DFT results

formula; space group; case; functional; result
VBeLiO4; R3; -; r2SCAN meta-GGA; electronic permittivity by r2SCAN 3.35
CsInO2; I-42d; (101) surface; r2SCAN meta-GGA; ionization potential 3.49 eV